Calculated properties

We ran r²SCAN on Hf₄C₂AsS in P6̄m2 ([0001] axis strained by +1%, remaining dimensions unchanged) and found that its density of states within about 0.2 eV of the Fermi level is 0.321 states/eV per atom, its energy relative to the unstrained cell is 1.654 meV/atom and its uniaxial stress, positive in tension is 3.330 GPa.
When Sc₄AsSe₃ in Cmmm is calculated with r²SCAN, the density of states within about 0.2 eV of the Fermi level is 0.488 states/eV per atom.
We ran LDA on RbAg₃I₆ in Cmmm (under 1.5 GPa pressure) and found that its density of states within about 0.2 eV of the Fermi level is 0.542 states/eV per atom.
When IrPtNi2Al4 in I4mm (+3% uniaxial strain along [110]) is calculated with TM, the density of states within about 0.2 eV of the Fermi level is 0.477 states/eV per atom.
We ran r²SCAN on Pd₃Cu₂In₂ in R3̄m (+1% equibiaxial strain in (0001)) and found that its density of states within about 0.2 eV of the Fermi level is 0.344 states/eV per atom, its energy relative to the unstrained cell is 2.655 meV/atom and its mean in-plane stress, positive in tension is 2.667 GPa.
We ran SCAN on Ge₃Sn₄ in P3̄m1 (remark: doubtful: the average over energy may be far from the value at the Fermi level itself, and can even change the other way) and found that its density of states within about 0.2 eV of the Fermi level is 0.488 states/eV per atom.
We ran SCAN on MgAuP in P6₃/mmc and found that its density of states within about 0.2 eV of the Fermi level is 0.186 states/eV per atom.
When Ni₅GaSe₂ in I4/mmm is calculated with HSE06, the density of states within about 0.2 eV of the Fermi level is 0.297 states/eV per atom.